An O atom (bonded to 4 In; to 3 In without the defect; 2.44 Å from the defect) at an O vacancy with one H 2.5 Å away (charge -1; as H on metal; the missing O was bonded to 4 In; the metals nearest to the vacant site are In at 1.9 Å, In at 2.0 Å, In at 2.0 Å, In at 2.4 Å and In at 3.7 Å) in amorphous mixed oxide of indium, gallium and zinc in the atomic proportions 4:1:1 was studied in LAK on r2SCAN geometries (remark: such values missed their lab check; a learned potential made the glass; the structure isn't a minimum in HSE06; it may ionize in a larger cell; metals trap two of the electrons, and in HSE06 such forms are almost never as stable as charge +1; includes a lasting rearrangement of the glass), where its ¹⁷O QCC (C_Q) equals 2.76 MHz.